Simulation summary

Within r²SCAN+rVV10, Al-doped polar orthorhombic ZrO₂ (Pca2₁) with Al on 6.25% of cation sites and charge-compensating vacancies on 1.56% of O sites (in-plane lattice fixed to the polar phase's (001) plane at +2% biaxial strain, most stable orientation of this phase, one Zr₃₀Al₂O₆₃ special quasirandom structure) is found to have a mean atomic charge of Al from Bader analysis of 2.59 e, a mean atomic charge of Zr from Bader analysis of 2.69 e and a mean atomic charge of O from Bader analysis of -1.36 e.

Within r²SCAN+rVV10, Mg/V co-doped zinc-blende AlN (33.3% Mg and 16.7% V, as fractions of cation sites) (fully relaxed, single Al₂₄Mg₁₆V₈N₄₈ SQS) is found to have a mean atomic charge of Al from Bader analysis of 2.48 e, a mean atomic charge of V from Bader analysis of 1.97 e, a mean atomic charge of Mg from Bader analysis of 1.69 e and a mean atomic charge of N from Bader analysis of -2.13 e.

(Mg, Zr)-codoped w-AlN with Mg on 8.33% and Zr on 8.33% of cation sites ((0001) epitaxial film, -1% biaxial strain, alloy modeled by one Al₄₀Mg₄Zr₄N₄₈ SQS) was studied in r²SCAN+rVV10, where its mean atomic charge of Al from Bader analysis equals 2.50 e, its mean atomic charge of Mg from Bader analysis equals 1.69 e, its mean atomic charge of Zr from Bader analysis equals 2.28 e and its mean atomic charge of N from Bader analysis equals -2.41 e.

Al-doped polar orthorhombic HfO₂ (Pca2₁) with Al on 12.5% of cation sites and charge-compensating vacancies on 3.12% of O sites ((001) epitaxial film, -2% biaxial strain, alloy modeled by one Hf₂₈Al₄O₆₂ SQS) was studied in r²SCAN+rVV10 (remark: a more distorted form of the stress-free polar phase is lower), where its mean atomic charge of Al from Bader analysis equals 2.59 e, its mean atomic charge of Hf from Bader analysis equals 2.72 e and its mean atomic charge of O from Bader analysis equals -1.39 e.

rs-Al₀.₈₃Sc₀.₁₇N with 8.33 cation% In (fully relaxed, single Al₃₆Sc₈In₄N₄₈ SQS) was studied in r²SCAN+rVV10, where its mean atomic charge of Al from Bader analysis equals 2.53 e, its mean atomic charge of Sc from Bader analysis equals 1.90 e, its mean atomic charge of In from Bader analysis equals 1.71 e and its mean atomic charge of N from Bader analysis equals -2.35 e.

Within r²SCAN+rVV10, Y-doped wurtzite AlN with Y on 25% of cation sites, confined to alternate (0001) planes (fully relaxed Al₃₆Y₁₂N₄₈ supercell) is found to have a mean atomic charge of Al from Bader analysis of 2.48 e, a mean atomic charge of Y from Bader analysis of 1.94 e and a mean atomic charge of N from Bader analysis of -2.34 e.

Gd-substituted AlN in the layered hexagonal phase, kept flat, with Gd at 33.3% cation-site occupancy (+2% biaxial strain relative to the wurtzite phase's (0001) plane, one Al₃₂Gd₁₆N₄₈ SQS cell) was studied in r²SCAN+rVV10, where its mean atomic charge of Al from Bader analysis equals 2.48 e, its mean atomic charge of Gd from Bader analysis equals 1.85 e and its mean atomic charge of N from Bader analysis equals -2.27 e.

layered hexagonal (held flat) Al0.67Sc0.33N with Ga on 8.33% of the cation sites (clamped to the wurtzite phase's (0001) plane at 0% biaxial strain, one quasi-random Al28Sc16Ga4N48 cell) was studied in r²SCAN+rVV10, where its mean atomic charge of Al from Bader analysis equals 2.52 e, its mean atomic charge of Sc from Bader analysis equals 1.86 e, its mean atomic charge of Ga from Bader analysis equals 1.68 e and its mean atomic charge of N from Bader analysis equals -2.23 e.

Within r²SCAN+rVV10, wurtzite-structure AlN with 16.7% of its cation sites occupied by Sc ((0001) epitaxial film, +2% biaxial strain, alloy modeled by one Al₄₀Sc₈N₄₈ SQS) is found to have a mean atomic charge of Al from Bader analysis of 2.49 e, a mean atomic charge of Sc from Bader analysis of 1.90 e and a mean atomic charge of N from Bader analysis of -2.40 e.

Within r²SCAN+rVV10, wurtzite-structure AlN (+2% biaxial strain in the (0001) plane of the film) is found to have a mean atomic charge of Al from Bader analysis of 2.50 e and a mean atomic charge of N from Bader analysis of -2.50 e.

Within r²SCAN+rVV10, (Hf, C)-codoped Al₀.₇₅Sc₀.₂₅N in the layered hexagonal structure (buckling fixed at zero, 8.33% cation and 8.33% anion substitution, respectively) (fully relaxed, single Al₃₂Sc₁₂Hf₄C₄N₄₄ SQS) is found to have a mean atomic charge of Al from Bader analysis of 2.50 e, a mean atomic charge of Hf from Bader analysis of 2.28 e, a mean atomic charge of Sc from Bader analysis of 1.87 e, a mean atomic charge of N from Bader analysis of -2.29 e and a mean atomic charge of C from Bader analysis of -2.69 e.

wurtzite-structure AlN with 16.7% of its cation sites occupied by B ((0001) epitaxial film, 0% biaxial strain, alloy modeled by one Al₄₀B₈N₄₈ SQS) was studied in r²SCAN+rVV10, where its mean atomic charge of Al from Bader analysis equals 2.50 e, its mean atomic charge of B from Bader analysis equals 2.19 e and its mean atomic charge of N from Bader analysis equals -2.45 e.

rock salt AlN with Yb on 16.7% of the cation sites (stress-free, one quasi-random Al40Yb8N48 cell) was studied in r²SCAN+rVV10, where its mean atomic charge of Al from Bader analysis equals 2.52 e, its mean atomic charge of Yb from Bader analysis equals 1.92 e and its mean atomic charge of N from Bader analysis equals -2.42 e.

Within r²SCAN+rVV10, (Zn, Zr)-codoped w-AlN with Zn on 16.7% and Zr on 16.7% of cation sites ((0001) epitaxial film, +2% biaxial strain, alloy modeled by one Al₃₂Zn₈Zr₈N₄₈ SQS) is found to have a mean atomic charge of Al from Bader analysis of 2.49 e, a mean atomic charge of Zn from Bader analysis of 1.09 e, a mean atomic charge of Zr from Bader analysis of 2.31 e and a mean atomic charge of N from Bader analysis of -2.23 e.

Within r²SCAN+rVV10, wurtzite-structure AlN with 27.1% of its cation sites occupied by Sc (fully relaxed, single Al₃₅Sc₁₃N₄₈ SQS) is found to have a mean atomic charge of Al from Bader analysis of 2.49 e, a mean atomic charge of Sc from Bader analysis of 1.88 e and a mean atomic charge of N from Bader analysis of -2.33 e.

Within r²SCAN+rVV10, monoclinic (P21/c) HfO2 with Al on 12.5% of the cation sites, Ce on 6.25% of the cation sites and compensating vacancies on 3.12% of the O sites (stress-free, one quasi-random Hf26Al4Ce2O62 cell) is found to have a mean atomic charge of Al from Bader analysis of 2.59 e, a mean atomic charge of Hf from Bader analysis of 2.71 e, a mean atomic charge of Ce from Bader analysis of 2.39 e and a mean atomic charge of O from Bader analysis of -1.38 e.